Computed values

HSE run on Hf7TiO16 (space group P1) finished: mean atomic volume = 11.1 Å³/atom